First-principles data

Crystal	Symmetry	Case	Functional	Remark	Result
Pm	Fm-3m, no. 225	-	optB88-vdW	-	C44 30.58 GPa; Poisson's ratio from the Hill-averaged bulk and shear moduli 0.287; polycrystalline P-wave velocity 3.130 km/s; speed of sound (shear waves, polycrystal) 1.710 km/s; Debye temperature from elastic wave velocities 176.8 K
TlBr	-	sheet	DFT (PBE)	-	average nearest-neighbour interatomic distance 3.143 Å; vertical distance between the top and bottom atoms 3.316 Å; a-axis length 4.740 Å; avg. NN distance at the Tl site (5 neighbors) 3.314 Å
Na2Bi2Te3Se	Imm2	-	SCAN	-	calculated Eg^dir 0.443 eV
ordered W0.5Mo0.5Te2	P-6m2, no. 187	-	rSCAN	doubtful: it includes the strain energy of another functional's geometry	formation energy -0.21 eV per atom
AgTlI2	I4/mcm, no. 140	+1% biaxial strain in the (001) plane, other dimensions held	DFT (PBEsol)	-	lowest ω_opt(Γ) (< 0 if imaginary) 16.71 1/cm
InBP2	C2/m, no. 12	-	DFT (PBEsol)	-	density of states N(E) averaged over approximately EF ± 0.2 eV 0.245 states/eV per atom
YSc4N5	C2/m, no. 12	+2% biaxial strain in the (001) plane	DFT (r2SCAN)	-	strain energy 12.03 meV atom⁻¹; mean in-plane stress (negative in compression) 8.024 GPa
ordered Sn0.5Si0.5O2	Cmmm, no. 65	-	DFT (PBEsol)	without LO-TO splitting	highest Γ-point phonon frequency 826 1/cm
AgTl	P4/mmm	-	RPBE	-	density of states N(E) averaged over approximately EF ± 0.2 eV 0.361 states/eV per atom
HfTi7Si8	Cm	-	DFT (LDA)	-	formation energy -0.85 eV per atom
MgZnHf2O6	R3	-	DFT (PBEsol)	-	lowest ω_opt(Γ) (< 0 if imaginary) 113.7 1/cm
Sc2GaY3N6	Cm, no. 8	-	DFT (PBEsol)	-	average volume per atom 12.9 A^3/atom
FeCoPt3Ni3	P-4m2, no. 115	-	SevenNet-l3i5 (machine-learned potential)	-	GH 85.34 GPa; Young's modulus (Voigt–Reuss–Hill average) 231.1 GPa; C11 355.2 GPa; C12 227.3 GPa; C13 230.6 GPa; C33 300.2 GPa
Ta2VN3	P-6, no. 174	-1.5% biaxial strain in the (0001) plane	DFT (LDA)	doubtful	density of states N(E) averaged over approximately EF ± 0.2 eV 0.181 states/eV per atom
AgCu2Ni	F-43m	-	EAM (force field)	-	C11 144.8 GPa; C12 145.6 GPa; C44 72.78 GPa
Zn6S3Te2Se	P31m, no. 157	-	PET-OMAD-S (machine-learned potential)	-	bulk modulus K 62 GPa